compound & system & functional & remark & result \\
\hline
Y-doped m-Hf$_{0.75}$Zr$_{0.25}$O$_2$ (P21/c), 12.5 cat% Y, with 3.12% compensating O vacancies & stress-free, Hf$_{21}$Zr$_7$Y$_4$O$_{62}$ SQS supercell, one configuration & r²SCAN+rVV10 & - & effective coordination number of O 3.4; mean bond length of O 2.137 Å \\
NH$_2$/NH-terminated β-Si$_3$N$_4$(0001) (6.0 and 6.0 nm⁻², respectively) & reaction N-Ti(NMe2)3* + NH3 + NH3 → N-Ti(NH2)(NMe2)2* + HNMe2 + NH3 (co-reactant's ligand exchange; following N-H* + Ti(NMe2)4 → N-Ti(NMe2)3* + HNMe2; the grafted Ti is bonded to one NH of the surface), 1.50 nm² surface cell & transition-state theory on rev-vdW-DF2//r²SCAN+rVV10 & r2SCAN+rVV10 missed its lab check on barriers & log10 of the rate constant of crossing the barrier in s⁻¹ (from the adsorbed state, 100 °C) 0.3; log10 of the rate constant of crossing the barrier in s⁻¹ (from the adsorbed state, 200 °C) 2.5; log10 of the rate constant of crossing the barrier in s⁻¹ (from the adsorbed state, 300 °C) 4.0; log10 of the rate constant of crossing the barrier in s⁻¹ (from the adsorbed state, 400 °C) 5.1 \\